Relaxed structures from a DFT study of F on C's site at the Si core of the Frank partial of vacancy type in SiC (P63mc)

They can include metastable forms and reference structures, such as a clean host or a free molecule. Learned potentials proposed many of the starting structures, and made any amorphous part.

The defect in the perfect supercell (C383FSi384, charge +1), relaxed in r2SCAN:
768
Lattice="15.992 -20.1532 0 15.992 20.1532 0 0 0 12.3107" pbc="T T T"
C 17.791 -15.674 0.029
Si 16.005 -15.099 0.022
C 21.323 -13.223 0.009
Si 14.215 -12.586 0.001
Si 19.55 -12.584 0.009
C 8.886 -10.701 -0.001
C 14.215 -10.695 0
C 19.547 -10.694 0.005
Si 10.662 -10.075 0
Si 15.992 -10.069 0.002
Si 21.325 -10.072 0.005
C 10.662 -8.187 0.001
C 15.992 -8.184 0.002
C 21.323 -8.185 0.002
Si 7.108 -7.558 0.001
Si 12.438 -7.554 0.001
Si 17.769 -7.552 0.003
Si 23.1 -7.557 0.001
C 7.107 -5.663 0.002
C 12.437 -5.661 0.002
C 17.769 -5.659 0.001
Si 5.332 -5.042 0.001
Si 10.661 -5.037 0.002
Si 15.992 -5.036 0.002
Si 21.322 -5.037 -0.001
C 5.328 -3.151 0.003
C 10.66 -3.149 0.003
C 15.992 -3.148 0.001
Si 3.555 -2.524 0
Si 8.884 -2.519 0.004
Si 14.215 -2.518 0.002
Si 19.546 -2.517 0
C 3.546 -0.625 0.005
C 8.882 -0.624 0.007
C 14.215 -0.623 0.003
C 19.547 -0.623 -0.001
Si 5.33 0.001 0.009
Si 10.661 0 0.005
Si 15.992 0 0.001
C 5.32 1.89 0.019
C 10.659 1.888 0.006
C 15.992 1.888 0.001
Si 7.105 2.521 0.01
Si 12.438 2.519 0.004
Si 17.77 2.519 -0.001
C 7.105 4.415 0.009
C 12.438 4.413 0.003
C 17.77 4.413 -0.001
C 28.439 4.416 0.002
Si 5.333 5.044 0.014
Si 10.662 5.037 0.005
Si 15.993 5.036 0.001
C 10.661 6.925 0.004
C 15.993 6.924 0.001
Si 8.885 7.557 0.006
Si 14.216 7.554 0.002
Si 19.547 7.555 -0.001
C 14.216 9.449 0
C 19.547 9.45 0
C 8.884 9.451 0.004
Si 10.661 10.072 0.002
Si 15.993 10.069 -0.001
Si 21.324 10.073 0
C 10.66 11.961 -0.001
C 21.324 11.962 0.001
Si 17.77 12.587 -0.001
Si 17.759 -17.533 0.161
Si 13.327 -15.094 1.544
C 13.327 -13.213 1.539
Si 11.549 -12.588 1.538
Si 16.884 -12.583 1.545
C 11.55 -10.696 1.539
C 16.881 -10.693 1.541
C 22.211 -10.698 1.544
Si 7.997 -10.077 1.539
Si 13.326 -10.071 1.54
Si 18.659 -10.069 1.544
C 7.997 -8.188 1.54
C 13.327 -8.185 1.54
C 18.658 -8.183 1.542
C 23.988 -8.188 1.54
Si 9.773 -7.556 1.54
Si 15.103 -7.552 1.541
Si 20.435 -7.553 1.541
Si 25.764 -7.561 1.538
C 9.772 -5.662 1.541
C 15.103 -5.66 1.54
C 20.434 -5.66 1.539
C 25.764 -5.665 1.536
Si 7.996 -5.039 1.541
Si 13.326 -5.036 1.541
Si 18.657 -5.036 1.54
Si 23.987 -5.039 1.537
C 29.312 -3.172 1.54
C 2.662 -3.148 1.538
C 7.994 -3.149 1.542
C 13.326 -3.148 1.541
C 18.657 -3.148 1.539
C 23.989 -3.149 1.535
Si 6.219 -2.519 1.543
Si 11.549 -2.518 1.542
Si 16.88 -2.517 1.54
Si 22.211 -2.518 1.536
Si 27.54 -2.523 1.533
C 0.87 -0.597 1.502
C 6.215 -0.623 1.546
C 11.548 -0.624 1.544
C 16.881 -0.623 1.54
C 22.215 -0.623 1.536
C 27.557 -0.619 1.527
Si 2.672 0.012 1.539
Si 7.995 0.001 1.546
Si 13.326 0 1.542
Si 18.658 0 1.538
Si 23.99 0 1.533
Si 29.337 -0.001 1.526
C 7.993 1.889 1.548
C 13.326 1.888 1.542
C 18.659 1.888 1.538
C 23.997 1.889 1.532
C 29.425 1.896 1.486
Si 9.773 2.519 1.545
Si 15.104 2.519 1.54
Si 20.435 2.519 1.536
Si 25.774 2.52 1.528
C 9.772 4.414 1.544
C 15.104 4.413 1.54
C 20.436 4.413 1.536
C 25.77 4.413 1.534
Si 7.998 5.039 1.548
Si 13.327 5.036 1.542
Si 18.658 5.036 1.538
Si 23.99 5.038 1.535
C 7.996 6.927 1.545
C 13.327 6.924 1.541
C 18.659 6.925 1.538
C 23.991 6.926 1.537
Si 6.222 7.562 1.547
Si 11.55 7.555 1.542
Si 16.882 7.554 1.539
Si 22.213 7.557 1.538
C 11.55 9.45 1.541
C 16.882 9.449 1.538
C 22.213 9.451 1.538
Si 7.997 10.076 1.542
Si 13.327 10.07 1.539
Si 18.659 10.072 1.538
C 13.326 11.96 1.538
C 18.658 11.962 1.538
Si 15.103 12.586 1.537
Si 20.435 12.593 1.539
C 15.103 14.484 1.535
C 20.433 14.491 1.54
Si 13.321 15.094 1.539
Si 18.657 15.107 1.538
Si 16.881 17.613 1.535
Si 15.244 -17.532 1.599
C 15.113 -15.674 1.57
Si 18.677 -15.081 1.571
C 18.663 -13.205 1.555
C 2.697 1.896 1.602
Si 4.464 2.529 1.569
C 4.449 4.422 1.558
Si 28.473 2.523 3.047
Si 15.987 -20.142 3.073
C 16.027 -18.259 3.122
Si 17.799 -17.624 3.131
C 17.778 -15.729 3.098
Si 16.008 -15.08 3.106
C 10.665 -13.226 3.076
C 16 -13.205 3.09
C 21.325 -13.221 3.089
Si 14.217 -12.584 3.081
Si 19.552 -12.58 3.092
C 8.886 -10.701 3.077
C 14.216 -10.694 3.079
C 19.548 -10.691 3.086
Si 10.661 -10.073 3.078
Si 15.993 -10.069 3.082
Si 21.325 -10.071 3.083
C 10.662 -8.186 3.079
C 15.992 -8.183 3.08
C 21.324 -8.184 3.08
Si 7.108 -7.558 3.078
Si 12.438 -7.554 3.079
Si 17.769 -7.552 3.081
Si 23.1 -7.556 3.078
C 7.107 -5.662 3.079
C 12.438 -5.66 3.08
C 17.769 -5.659 3.079
C 23.1 -5.661 3.076
Si 5.331 -5.04 3.079
Si 10.661 -5.037 3.08
Si 15.992 -5.035 3.079
Si 21.322 -5.037 3.077
Si 26.651 -5.043 3.074
C 26.654 -3.151 3.071
C 5.328 -3.149 3.08
C 10.66 -3.149 3.081
C 15.991 -3.148 3.079
C 21.323 -3.148 3.075
Si 3.555 -2.519 3.081
Si 8.884 -2.518 3.082
Si 14.214 -2.517 3.08
Si 19.546 -2.517 3.077
Si 24.876 -2.519 3.073
C 3.545 -0.622 3.079
C 8.882 -0.623 3.084
C 14.214 -0.623 3.081
C 19.547 -0.623 3.076
C 24.885 -0.623 3.07
C 30.213 -0.626 3.064
Si 5.332 0.002 3.086
Si 10.661 0 3.083
Si 15.992 0 3.079
Si 21.324 0 3.074
Si 26.661 0.001 3.066
C 5.343 1.891 3.102
C 10.66 1.888 3.084
C 15.992 1.888 3.079
C 21.327 1.888 3.073
C 26.684 1.89 3.055
Si 7.117 2.521 3.093
Si 12.438 2.519 3.082
Si 17.769 2.519 3.077
Si 23.103 2.52 3.07
C 7.111 4.416 3.089
C 12.438 4.413 3.081
C 17.77 4.413 3.077
C 23.103 4.414 3.073
C 28.441 4.415 3.072
Si 5.339 5.045 3.094
Si 10.662 5.037 3.083
Si 15.992 5.036 3.078
Si 21.324 5.037 3.075
Si 26.657 5.039 3.072
C 10.661 6.925 3.082
C 15.993 6.924 3.078
C 21.325 6.925 3.076
Si 8.886 7.557 3.084
Si 14.216 7.554 3.079
Si 19.547 7.555 3.077
Si 24.878 7.558 3.076
C 14.216 9.449 3.078
C 8.884 9.452 3.081
C 19.547 9.45 3.077
Si 10.661 10.072 3.08
Si 15.993 10.07 3.077
Si 21.324 10.074 3.077
C 10.66 11.961 3.077
C 15.993 11.961 3.076
C 21.323 11.964 3.078
Si 12.436 12.587 3.077
Si 17.77 12.59 3.077
C 12.435 14.482 3.076
C 17.769 14.488 3.077
Si 15.992 15.105 3.073
C 15.992 17.003 3.069
Si 14.213 17.627 3.07
Si 15.111 -17.624 4.625
C 15.11 -15.732 4.626
Si 13.331 -15.108 4.615
Si 18.667 -15.105 4.636
C 13.33 -13.223 4.616
C 18.662 -13.218 4.629
Si 11.551 -12.592 4.615
Si 16.888 -12.579 4.628
C 11.551 -10.699 4.617
C 16.883 -10.69 4.623
C 22.212 -10.698 4.623
Si 7.997 -10.077 4.616
Si 13.327 -10.071 4.618
Si 18.66 -10.067 4.624
C 7.996 -8.188 4.617
C 13.327 -8.185 4.619
C 18.658 -8.182 4.62
C 23.988 -8.188 4.617
Si 9.773 -7.556 4.618
Si 15.104 -7.553 4.619
Si 20.435 -7.553 4.619
Si 25.764 -7.56 4.615
C 9.772 -5.661 4.619
C 15.103 -5.66 4.618
C 20.434 -5.66 4.616
C 25.764 -5.664 4.612
Si 7.996 -5.039 4.619
Si 13.326 -5.036 4.619
Si 18.657 -5.036 4.617
Si 23.987 -5.039 4.614
C 2.665 -3.151 4.617
C 29.319 -3.154 4.607
C 7.994 -3.149 4.62
C 13.325 -3.148 4.619
C 18.657 -3.148 4.616
C 23.988 -3.15 4.611
Si 6.219 -2.519 4.621
Si 11.549 -2.518 4.62
Si 16.88 -2.517 4.617
Si 22.211 -2.518 4.613
Si 27.541 -2.522 4.609
C 0.891 -0.625 4.599
C 6.215 -0.624 4.625
C 11.547 -0.623 4.622
C 16.881 -0.623 4.617
C 22.214 -0.623 4.612
C 27.546 -0.625 4.606
Si 2.67 0.001 4.625
Si 7.996 0 4.625
Si 13.326 0 4.62
Si 18.657 0 4.615
Si 23.991 0 4.608
Si 29.319 -0.001 4.604
C 7.998 1.889 4.631
C 13.325 1.888 4.621
C 18.659 1.888 4.615
C 23.998 1.888 4.604
C 29.332 1.889 4.599
Si 4.457 2.524 4.641
Si 9.775 2.519 4.626
Si 15.103 2.518 4.618
Si 20.435 2.519 4.612
Si 25.776 2.52 4.598
C 4.447 4.418 4.632
C 9.774 4.414 4.623
C 15.104 4.413 4.618
C 20.436 4.413 4.613
C 25.77 4.414 4.609
Si 8 5.039 4.627
Si 13.327 5.036 4.62
Si 18.658 5.036 4.615
Si 23.99 5.038 4.611
C 7.997 6.927 4.624
C 13.327 6.924 4.619
C 18.659 6.925 4.616
C 23.991 6.926 4.614
Si 6.223 7.562 4.626
Si 11.55 7.555 4.62
Si 16.882 7.554 4.617
Si 22.212 7.557 4.615
C 11.55 9.45 4.618
C 16.882 9.449 4.616
C 22.213 9.451 4.616
Si 7.997 10.077 4.62
Si 13.328 10.07 4.617
Si 18.659 10.072 4.616
C 13.327 11.96 4.615
C 18.658 11.963 4.615
Si 15.103 12.589 4.613
Si 20.435 12.593 4.617
C 15.103 14.487 4.61
C 20.434 14.49 4.617
Si 13.325 15.107 4.611
Si 18.659 15.11 4.617
Si 16.883 17.63 4.61
C 2.683 1.89 4.655
C 15.999 -18.268 6.147
Si 26.651 -5.043 6.15
C 26.653 -3.153 6.147
Si 24.874 -2.521 6.149
C 24.877 -0.625 6.148
C 30.208 -0.628 6.141
Si 26.65 -0.003 6.143
C 21.325 1.888 6.149
C 26.654 1.887 6.14
Si 23.1 2.519 6.144
Si 28.425 2.521 6.132
C 23.102 4.414 6.149
C 28.433 4.415 6.149
Si 26.653 5.041 6.149
C 12.437 14.486 6.149
Si 15.992 15.105 6.149
C 15.991 16.997 6.144
Si 14.214 17.627 6.145
Si 15.991 20.148 6.138
Si 17.775 -17.629 6.179
C 17.771 -15.735 6.171
Si 15.998 -15.104 6.162
C 10.663 -13.226 6.153
C 15.995 -13.22 6.162
C 21.325 -13.224 6.166
Si 14.217 -12.589 6.156
Si 19.55 -12.588 6.166
C 8.886 -10.701 6.155
C 14.216 -10.697 6.157
C 19.547 -10.696 6.162
Si 10.661 -10.075 6.155
Si 15.993 -10.07 6.16
Si 21.325 -10.073 6.161
C 10.662 -8.187 6.156
C 15.992 -8.184 6.159
C 21.323 -8.186 6.158
Si 7.108 -7.558 6.156
Si 12.438 -7.554 6.157
Si 17.769 -7.552 6.158
Si 23.099 -7.557 6.156
C 7.107 -5.663 6.157
C 12.437 -5.661 6.157
C 17.768 -5.659 6.157
C 23.099 -5.662 6.153
Si 5.332 -5.041 6.157
Si 10.661 -5.037 6.158
Si 15.991 -5.035 6.157
Si 21.322 -5.037 6.154
C 5.33 -3.151 6.159
C 10.66 -3.149 6.159
C 15.992 -3.148 6.157
C 21.323 -3.149 6.152
Si 3.556 -2.522 6.157
Si 8.884 -2.518 6.16
Si 14.214 -2.517 6.158
Si 19.545 -2.517 6.154
C 3.553 -0.625 6.164
C 8.88 -0.623 6.164
C 14.214 -0.623 6.158
C 19.547 -0.623 6.154
Si 5.332 0 6.166
Si 10.66 0 6.162
Si 15.992 0 6.157
Si 21.323 0 6.151
C 5.333 1.889 6.179
C 10.659 1.888 6.165
C 15.992 1.888 6.156
Si 7.11 2.521 6.171
Si 12.438 2.519 6.161
Si 17.77 2.519 6.154
C 7.109 4.415 6.166
C 12.438 4.413 6.159
C 17.77 4.413 6.154
Si 5.335 5.042 6.17
Si 10.662 5.037 6.162
Si 15.993 5.035 6.156
Si 21.324 5.037 6.152
C 10.662 6.925 6.16
C 15.993 6.924 6.156
C 21.325 6.925 6.154
Si 8.886 7.557 6.162
Si 14.216 7.553 6.157
Si 19.547 7.555 6.154
Si 24.877 7.559 6.153
C 14.216 9.448 6.155
C 19.547 9.45 6.154
C 8.885 9.452 6.159
Si 10.662 10.073 6.157
Si 15.993 10.07 6.154
Si 21.324 10.074 6.154
C 10.661 11.962 6.154
C 15.993 11.96 6.152
C 21.323 11.964 6.155
Si 12.437 12.589 6.152
Si 17.77 12.59 6.154
C 17.769 14.487 6.154
Si 15.094 -17.631 7.646
C 15.104 -15.739 7.697
Si 13.325 -15.109 7.688
Si 18.662 -15.109 7.707
C 13.328 -13.225 7.694
C 18.659 -13.223 7.705
Si 11.549 -12.592 7.692
Si 16.883 -12.591 7.701
C 11.551 -10.7 7.694
C 16.881 -10.699 7.7
C 22.212 -10.699 7.7
Si 7.997 -10.077 7.693
Si 13.327 -10.073 7.695
Si 18.659 -10.071 7.699
C 7.997 -8.188 7.695
C 13.327 -8.186 7.696
C 18.657 -8.184 7.697
C 23.988 -8.189 7.695
Si 9.773 -7.556 7.695
Si 15.103 -7.553 7.697
Si 20.434 -7.554 7.696
Si 25.764 -7.561 7.692
C 9.772 -5.662 7.696
C 15.103 -5.66 7.696
C 20.434 -5.66 7.694
C 25.763 -5.666 7.689
Si 7.996 -5.039 7.696
Si 13.326 -5.036 7.696
Si 18.657 -5.036 7.695
Si 23.986 -5.04 7.691
C 2.666 -3.154 7.695
C 23.986 -3.151 7.688
C 29.316 -3.158 7.682
C 7.994 -3.15 7.698
C 13.326 -3.148 7.697
C 18.657 -3.148 7.694
Si 6.219 -2.519 7.699
Si 11.549 -2.518 7.698
Si 16.88 -2.517 7.695
Si 22.209 -2.519 7.691
Si 27.537 -2.526 7.684
C 0.888 -0.636 7.674
C 6.213 -0.623 7.707
C 11.548 -0.624 7.7
C 16.881 -0.623 7.695
C 22.21 -0.625 7.689
C 27.539 -0.628 7.682
Si 2.665 -0.001 7.702
Si 7.993 0 7.704
Si 13.326 0 7.698
Si 18.658 0 7.693
Si 23.983 -0.002 7.685
Si 29.31 -0.006 7.673
C 2.659 1.888 7.726
C 7.988 1.889 7.712
C 13.326 1.888 7.699
C 18.66 1.888 7.693
C 23.984 1.887 7.683
C 29.311 1.886 7.67
Si 4.439 2.521 7.715
Si 9.77 2.519 7.705
Si 15.104 2.518 7.696
Si 20.436 2.519 7.69
Si 25.753 2.52 7.675
C 4.441 4.415 7.708
C 9.771 4.413 7.701
C 15.104 4.413 7.695
C 20.437 4.413 7.691
C 25.766 4.414 7.687
Si 7.997 5.038 7.704
Si 13.327 5.036 7.697
Si 18.659 5.036 7.693
Si 23.987 5.039 7.689
C 7.996 6.926 7.702
C 13.327 6.924 7.696
C 18.659 6.925 7.693
C 23.99 6.926 7.692
Si 6.222 7.56 7.703
Si 11.551 7.555 7.698
Si 16.882 7.554 7.694
Si 22.212 7.557 7.692
C 11.55 9.449 7.696
C 16.882 9.449 7.693
C 22.213 9.451 7.693
Si 7.997 10.076 7.698
Si 13.327 10.069 7.694
Si 18.659 10.071 7.693
C 13.326 11.958 7.691
C 18.659 11.961 7.692
Si 15.102 12.585 7.689
Si 20.436 12.592 7.694
C 15.101 14.48 7.685
C 20.435 14.488 7.695
Si 13.324 15.103 7.686
Si 18.659 15.107 7.693
Si 16.882 17.619 7.679
C 15.981 -18.279 9.175
Si 16.003 -15.113 9.232
C 10.663 -13.226 9.231
C 15.991 -13.23 9.242
C 21.322 -13.225 9.243
Si 14.215 -12.592 9.232
Si 19.55 -12.586 9.24
C 8.886 -10.701 9.232
C 14.216 -10.7 9.235
C 19.547 -10.695 9.238
Si 10.662 -10.076 9.233
Si 15.992 -10.071 9.236
Si 21.325 -10.073 9.238
C 10.662 -8.188 9.234
C 15.992 -8.185 9.235
C 21.323 -8.186 9.235
Si 7.108 -7.558 9.233
Si 12.438 -7.555 9.235
Si 17.769 -7.553 9.236
Si 23.1 -7.557 9.233
C 7.107 -5.663 9.235
C 12.437 -5.661 9.235
C 17.768 -5.66 9.234
C 23.1 -5.662 9.231
Si 5.332 -5.042 9.234
Si 10.661 -5.038 9.235
Si 15.991 -5.036 9.235
Si 21.322 -5.037 9.232
Si 26.65 -5.047 9.226
C 5.329 -3.15 9.236
C 26.648 -3.157 9.222
C 10.66 -3.149 9.236
C 15.992 -3.148 9.234
C 21.323 -3.149 9.231
Si 3.555 -2.522 9.235
Si 8.884 -2.519 9.238
Si 14.215 -2.517 9.235
Si 19.545 -2.518 9.232
Si 24.871 -2.523 9.226
C 3.543 -0.619 9.248
C 8.882 -0.624 9.241
C 14.215 -0.623 9.236
C 19.547 -0.624 9.232
C 24.871 -0.628 9.224
C 30.201 -0.639 9.214
Si 5.324 0.001 9.246
Si 10.661 0 9.239
Si 15.992 0 9.234
Si 21.323 -0.001 9.23
Si 26.64 -0.007 9.216
C 10.659 1.888 9.241
C 15.993 1.888 9.234
C 21.325 1.888 9.23
C 26.633 1.883 9.213
Si 12.438 2.519 9.238
Si 17.77 2.519 9.232
Si 23.1 2.519 9.227
Si 28.386 2.52 9.189
C 7.104 4.414 9.244
C 12.438 4.413 9.236
C 17.77 4.413 9.232
C 23.103 4.413 9.229
C 28.43 4.413 9.227
Si 5.331 5.039 9.246
Si 10.662 5.037 9.239
Si 15.993 5.035 9.234
Si 21.324 5.037 9.23
Si 26.648 5.042 9.227
C 10.661 6.925 9.238
C 15.993 6.924 9.233
C 21.325 6.925 9.232
Si 8.886 7.557 9.239
Si 14.216 7.553 9.235
Si 19.547 7.555 9.232
Si 24.876 7.559 9.231
C 14.216 9.448 9.233
C 19.547 9.45 9.232
C 8.884 9.451 9.237
Si 10.661 10.072 9.235
Si 15.993 10.069 9.232
Si 21.324 10.073 9.232
C 10.66 11.961 9.232
C 15.992 11.959 9.23
C 21.324 11.962 9.232
Si 12.436 12.585 9.229
Si 17.77 12.586 9.231
C 12.434 14.48 9.223
C 17.769 14.482 9.231
Si 15.989 15.091 9.221
C 15.986 16.979 9.212
Si 14.21 17.612 9.219
Si 15.983 20.122 9.193
Si 17.756 -17.626 9.259
C 17.77 -15.736 9.251
C 5.304 1.89 9.264
Si 7.096 2.521 9.252
Si 14.969 -17.62 10.542
C 0.896 -0.696 10.72
Si 29.289 -0.032 10.738
C 29.269 1.874 10.723
Si 16.895 17.571 10.735
C 15.112 -15.783 10.789
Si 13.316 -15.114 10.775
Si 18.667 -15.093 10.784
C 13.333 -13.232 10.772
C 18.659 -13.213 10.778
Si 11.549 -12.595 10.77
Si 16.883 -12.585 10.776
C 11.552 -10.702 10.772
C 16.881 -10.695 10.774
C 22.211 -10.699 10.777
Si 7.997 -10.077 10.771
Si 13.327 -10.072 10.772
Si 18.659 -10.07 10.776
C 7.996 -8.188 10.772
C 13.327 -8.186 10.773
C 18.657 -8.184 10.774
C 23.988 -8.188 10.773
Si 9.773 -7.556 10.773
Si 15.103 -7.553 10.774
Si 20.435 -7.554 10.774
Si 25.764 -7.561 10.771
C 9.772 -5.662 10.774
C 15.103 -5.66 10.773
C 20.434 -5.66 10.772
C 25.765 -5.665 10.768
Si 7.996 -5.039 10.774
Si 13.326 -5.036 10.774
Si 18.657 -5.036 10.773
Si 23.987 -5.04 10.77
C 2.674 -3.171 10.77
C 23.988 -3.151 10.768
C 29.306 -3.175 10.753
C 7.994 -3.15 10.776
C 13.326 -3.149 10.774
C 18.658 -3.148 10.772
Si 6.219 -2.519 10.776
Si 11.549 -2.518 10.775
Si 16.88 -2.517 10.773
Si 22.21 -2.519 10.77
Si 27.529 -2.534 10.76
C 6.214 -0.624 10.781
C 11.549 -0.624 10.777
C 16.881 -0.623 10.773
C 22.213 -0.624 10.769
C 27.527 -0.636 10.755
Si 2.651 -0.001 10.79
Si 7.995 0 10.78
Si 13.327 0 10.775
Si 18.658 0 10.771
Si 23.987 -0.002 10.767
C 2.574 1.897 10.85
C 7.99 1.888 10.784
C 13.326 1.888 10.775
C 18.659 1.888 10.771
C 23.993 1.887 10.767
Si 4.405 2.524 10.81
Si 9.771 2.519 10.779
Si 15.104 2.518 10.773
Si 20.436 2.519 10.769
Si 25.766 2.52 10.765
C 4.436 4.416 10.788
C 9.771 4.413 10.778
C 15.104 4.413 10.773
C 20.437 4.413 10.77
C 25.77 4.413 10.768
Si 7.996 5.039 10.781
Si 13.327 5.036 10.775
Si 18.658 5.036 10.771
Si 23.988 5.038 10.768
C 7.996 6.927 10.779
C 13.327 6.924 10.774
C 18.659 6.925 10.771
C 23.991 6.926 10.77
Si 6.221 7.561 10.78
Si 11.55 7.555 10.775
Si 16.882 7.554 10.772
Si 22.212 7.556 10.771
C 11.55 9.449 10.774
C 16.882 9.449 10.771
C 22.213 9.451 10.771
Si 7.997 10.076 10.775
Si 13.327 10.07 10.772
Si 18.659 10.071 10.771
C 13.326 11.959 10.769
C 18.659 11.96 10.771
Si 15.103 12.584 10.769
Si 20.437 12.589 10.772
C 15.102 14.481 10.766
C 20.438 14.483 10.773
Si 13.32 15.091 10.761
Si 18.664 15.095 10.77
F 15.646 -18.791 11.717
Si 15.95 19.831 12.234
C 10.665 -13.226 12.309
C 15.99 -13.218 12.309
C 23.1 -5.662 12.309
Si 26.651 -5.045 12.308
C 26.653 -3.153 12.306
C 21.323 -3.149 12.309
Si 24.875 -2.52 12.306
C 30.162 -0.697 12.286
C 24.881 -0.624 12.305
Si 21.323 0 12.308
Si 26.655 -0.002 12.303
C 21.326 1.888 12.308
C 26.673 1.888 12.302
Si 23.102 2.519 12.306
Si 28.449 2.526 12.299
C 23.103 4.413 12.307
Si 21.324 5.037 12.308
Si 26.654 5.04 12.308
C 21.325 6.925 12.309
Si 24.877 7.558 12.309
C 15.992 11.959 12.309
Si 12.436 12.586 12.309
C 12.436 14.482 12.306
C 17.769 14.485 12.309
Si 15.991 15.094 12.306
C 15.986 16.996 12.297
Si 14.178 17.57 12.3
